First-principles data

When Sn on Hf's site next to Ti on Hf's site in monoclinic HfO2 (P21/c) (charge -1, spin 1/2, about C1 symmetry, nucleus: Hf with 7 O at 2.05 to 2.25 Å, 3.38 Å from the atom with the most spin) is calculated with PBEsol on HSE06 geometries, the site spin magnetisation (Voronoi-cell integration) is 0.006 electrons. We ran HSE06 on Au on Si's site in 4H-SiC (P63mc) (4H polytype, charge -2, spin 1/2, on the hexagonal site of Si, about Cs symmetry, nucleus: Si with 4 C at 1.80 to 1.90 Å, 3.12 Å from the atom with the most spin, mean of 2 alike) and found that its site spin magnetisation (Voronoi-cell integration) is 0.005 electrons, its l = 0 projected spin population in the atom's PAW sphere is 0.001 electrons, its atomic p spin population ρ$_p$ (PAW sphere) is 0.002 electrons and its atomic d spin population ρ$_d$ (PAW sphere) is 0.001 electrons.